Simulation summary

When Pt_3 cluster on the clean TiN(100) surface (most stable configuration found, no reaction with the surface) is calculated with r²SCAN+rVV10 (remark: this method missed its lab check), the energy released per atom when isolated adatoms aggregate into the cluster (positive if exothermic) is 0.62 eV, the detachment energy of one atom to an isolated adatom is 1.22 eV, the energy per atom above the bulk-metal reference is 1.19 eV and the binding energy per atom relative to free atoms (positive = bound) is 4.92 eV.